ωB97M-V/C-PCM//B3LYP-D4 predicts that the breaking of the Si-O bond in a cluster model of SiO2, SiF3-OSiH3, on reaction with OH⁻ in the aqueous phase (6 additional explicit water molecules, 1 M etchant, associative mechanism) (remark: this method missed its lab check) has a Gibbs energy of the fifth transition state relative to the separated reactants (Si-O breaks, 25 °C) of -35.6 kJ/mol and a Gibbs energy of the product complex relative to the separated reactants (25 °C) of -64.7 kJ/mol.